Compound & Space group & Method & Bulk modulus K [GPa] \\
\hline
tetragonal ScSe$_4$ & P4/mcc, no. 124 & r2SCAN & 41 \\